First-principles data

| Formula | Functional | Remark | Result |
|---|---|---|---|
| isolated Mo adatom on Ir(111) covered with 0.25 ML of S | RPBE | not checked against measurements; the adatom is metastable, as it's lower once it enters or rearranges the surface; it may sink or react before it hops; the added element's arrangement is assumed | lowest-barrier direction's hop activation energy 0.911 eV |
| Pd₁ on bare wurtzite ZnO(10-10) | rev-vdW-DF2 | the same calculation in r2SCAN+rVV10 missed its lab check on barriers | lowest-barrier direction's hop activation energy 0.313 eV; hopping diffusion barrier along the second easiest direction 0.579 eV |
| single Ir adatom on a WSe2 monolayer | HSE06//r2SCAN+rVV10 | the same calculation in r2SCAN+rVV10 missed its lab check on barriers | lowest-barrier direction's hop activation energy 0.940 eV |
| isolated Ag adatom on Rh(111) under 3% biaxial compressive strain | DFT (PBEsol) | not checked against measurements | lowest-barrier direction's hop activation energy 0.078 eV |
| isolated W adatom on Cu(111) with 0.25 ML of W substituted into the surface layer | r2SCAN+rVV10 | not checked against measurements; the adatom is metastable, as it's lower once it enters or rearranges the surface; it may sink or react before it hops; the adatom is partly embedded, or the surface buckles under it; the added element's arrangement is assumed | lowest-barrier direction's hop activation energy 0.469 eV; surface exchange barrier 0.774 eV |
| isolated Pt adatom on Ru(0001) under 3% biaxial compressive strain | r2SCAN+rVV10 | not checked against measurements | lowest-barrier direction's hop activation energy 0.216 eV |
| single Bi adatom on the Hf(0001) surface | RPBE | the same calculation in r2SCAN+rVV10 missed its lab check on barriers; the slab's magnetism may be an artefact | lowest-barrier direction's hop activation energy 0.129 eV |
| single C adatom on the V(110) surface | DFT (PBEsol) | the same calculation in r2SCAN+rVV10 missed its lab check on barriers; it may sink or react before it hops | lowest-barrier direction's hop activation energy 1.045 eV |